Simulation summary

* Ca5(BO3)3F (Cm): DFT (r2SCAN) magnetic moment per atom 0.00 μ_B/atom
* BaCl4Cu (Cmc21): r2SCAN+rVV10 density ρ 3.95 g/cc, formation energy ΔEcp relative to the most competing phases 35 meV/atom, cohesive energy per atom 3.80 eV per atom
* gillespite (BaFeO10Si4): r2SCAN+U (remark: the magnetic order is undecided) magnetic moment per atom 0.25 μ_B/atom
* Bi4Ni4Ti3 (I-42m): DFT (r2SCAN) density ρ 9.36 g/cc, formation energy ΔEcp relative to the most competing phases -9 meV/atom, cohesive energy per atom 4.09 eV per atom